{"compound": "Tl5Br4F", "space_group": "I4/mmm, no. 139", "method": "r²SCAN+rVV10 shifted to the HSE06 gap", "n∞": 2.22, "high-frequency dielectric constant": 4.93, "refractive index n (λ = 589 nm)": 2.37, "long-wavelength birefringence": 0.023, "birefringence at 589 nm": 0.062, "optical absorption edge at 1 μm⁻¹ (direct transitions only) [eV]": 2.46}
{"compound": "KCu2Sc3Se6", "space_group": "C2/m, no. 12", "method": "r²SCAN shifted to the HSE06 gap", "computed onset–gap separation (E_onset − E_gap) [eV]": 0.44, "optical absorption edge at 10 μm⁻¹ (direct transitions only) [eV]": 2.44, "absorption coefficient at 589 nm from direct transitions [per μm]": 5.7, "η_max of an ideal 0.5 μm thick solar cell (direct transitions only) [%]": 18.0}